Mo4S5Te3 (space group Pm)
functional: DFT-LDA
remark: doubtful: the gap is so narrow that the bands may be crossed or inverted
computed band gap: 0.13 eV

yttrium tantalate (space group P21)
functional: HSE06@PBE
computed band gap: 5.02 eV
lab value: YTaO4 (phase not stated): optical gap 5.1 eV (undoped, absorption and luminescence spectra)